rVV10 predicts that a two-dimensional (2D) nanosheet of La2PbI2 (lanthanum lead iodide) in P-3m1 (1 layer thick) has a CBM depth below vacuum of 4.2 eV. HSE predicts that the (100) facet of ordered Mg0.2Hg0.4Zn0.4Se in I-4m2 (thickness t = 8.3 Å) has an ionization potential (IP) of 6.1 eV. HSE gives the (110) surface of Ag2PbBr4 in C2/m (8.5 Å film) an ionization potential (IP) of 6.9 eV. GGA-PBEsol gives ordered Sn1.5Si1.5N4 in Pm (remark: doubtful) a harmonic mean of the directional hole effective masses of 2.106 m_0. DSH gives a Ga dopant on a Pb site (site 1 of 3) in SrPb3Ti4O12 (strontium lead titanium oxide) in Amm2 (1 in every 6 substituted) a calculated HOMO-LUMO gap of 2.092 eV, a net spin magnetisation per cell of 1 Bohr magnetons and a maximum site-projected spin moment of 0.226 Bohr magnetons. SevenNet-0 (machine-learned potential) predicts that SrTiNiAs2 (strontium titanium nickel arsenide) in I-4m2 (remark: without LO-TO splitting) has a highest phonon wavenumber at q = 0 (without LO–TO splitting) of 281 cm⁻¹. HSE gives a neutral Zn vacancy (6-fold site) in MgCu6Zn6 in P6/mmm (39-atom cell, from the pure elements) (remark: doubtful: it includes the strain energy of another functional's geometry) a ΔEf of 1.0 eV. GGA-PBEsol gives BaSb2Al2O7 in R32 a calculated largest energy gap near the Fermi level of 3.250 eV and a calculated HOMO-LUMO gap of 3.250 eV. N12 predicts that Na3InSb2 (sodium indium antimonide) in P21/c has a calculated HOMO-LUMO gap of 0.176 eV. r²SCAN gives CuGe2As3 in Cc a formation energy from the elements of -0.1 eV/atom. r²SCAN gives a Sb dopant on a S site in ordered MgS0.25Te0.75 in Pmn21 (1 in every 4 substituted) a net spin magnetisation per cell of 1 Bohr magnetons and a maximum site-projected spin moment of 0.352 Bohr magnetons. HSE gives the (11-20) facet of ordered InP0.25As0.25Sb0.5 in P3m1 (thickness t = 11.0 Å) an ionization potential (IP) of 5.1 eV.